Calculations on the reaction of MoI4 gas with 4 SiH(CH3)3 gas to form solid molybdenum, 4 SiI(CH3)3(g) and 2 H2(g) with RPBE//rev-vdW-DF2 (remark: this method missed its lab check, putting depositions too far uphill) yield an electronic reaction energy of -1.98 eV, a reaction free energy with each gas at 1 bar (200 °C) of -2.32 eV, a reaction free energy with each gas at 1 bar (300 °C) of -2.38 eV and a reaction free energy with each gas at 1 bar (400 °C) of -2.45 eV.